With r2SCAN+rVV10, we obtain for the reaction Ga(CH3)2* + H* → GaCH3* + CH4(g) (elimination from an adsorbed fragment; the group's CH3 leaves with the other site's H, and its Ga atom bonds to that site) at the two atoms of one dimer (Si-Ga(CH3)2 and Si-H) on silicon (001)-2x1 passivated with hydrogen except at the sites involved (2.36 nm² cell) (remark: its k-points omit Γ, so the gap may be too wide) a highest occupied level of the slab (before the step, relative to vacuum) of -5.24 eV, a lowest unoccupied level of the slab (before the step, relative to vacuum) of -3.27 eV and a highest occupied level of the slab (after the step, with any gaseous product gone, relative to vacuum) of -5.02 eV.
Calculations on the reaction Y-O-H* + SiMe3(NMe2) → Y-O-SiMe3* + HNMe2 (next cycle's ligand exchange; following O-H* + YCp3 → O-Y(C5H5)2* + CpH and then O-Y(C5H5)2* + H2O → O-Y(C5H5)(OH)* + CpH and then O-Y(C5H5)(OH)* + H2O → O-Y(OH)2* + CpH; the grafted Y is bonded to three O and one OH of the surface) on (101) surface of α-cristobalite SiO2 with 4.9 Q³ silanols per nm² (1.63 nm² cell) with r2SCAN+rVV10 (remark: a surface group had already gained or lost an atom, unlike in the equation; the reference surface relaxed to a lower form; the starting fragment isn't quite the equation's) yield a highest occupied level of the slab (before the step, relative to vacuum) of -6.70 eV, a lowest unoccupied level of the slab (before the step, relative to vacuum) of -1.49 eV, a highest occupied level of the slab (after the step, with any gaseous product gone, relative to vacuum) of -6.65 eV and a lowest unoccupied level of the slab (after the step, with any gaseous product gone, relative to vacuum) of -1.36 eV.
With r2SCAN+rVV10, we obtain for the etch step (*Si)SiCl3 → *SiCl + SiCl2(g) (SiCl2 leaving; once the site has reacted with 2 Cl2) on Si0.5Ge0.5(100)-(2×1), with one Cl on each dimer atom (at the Si that starts bonded to Cl at 2.05, Cl at 2.05, Cl at 2.06 and Si at 2.46 Å, whose 2.06 Å bond breaks, whose 2.46 Å bond breaks, 1.22 nm² cell) (remark: includes the strain of a crowded layer; its k-points omit Γ, so the gap may be too wide; may include the relief of strain in an etched pit; one random arrangement of the alloy) a highest occupied level of the slab (after the step, with any gaseous product gone, relative to vacuum) of -6.37 eV and a lowest unoccupied level of the slab (after the step, with any gaseous product gone, relative to vacuum) of -4.77 eV.
With r2SCAN+rVV10, we obtain for the etch step (*N)2(*NH)SiF + HCl(g) → (*N)(*NH)SiClF + *NH (HCl breaking the Si-N back bond (to *N)) on amorphous Si3N4 surface terminated with 4.3 NH2 and 4.3 NH per nm² (at the Si that starts bonded to F at 1.61, N at 1.70, N at 1.78 and N at 1.82 Å, whose 1.78 Å bond breaks, 1.16 nm² cell) (remark: one patch of a glass that a learned potential made; one site of one small amorphous model; the surface is metastable, as it has a lower form) a highest occupied level of the slab (before the step, relative to vacuum) of -4.75 eV and a lowest unoccupied level of the slab (before the step, relative to vacuum) of -0.89 eV.